Simulation summary

Formula & Symmetry & Case & Theory & Lowest optical phonon at the zone centre (negative if imaginary) [cm⁻¹] & Mean electronic relative permittivity & Long-wavelength refractive index (mean over directions) \\
\hline
Sc2InN3 & P-3m1 & +2% biaxial strain in the (10-10) plane & r²SCAN & 69.72 & 8.597 & 2.932 \\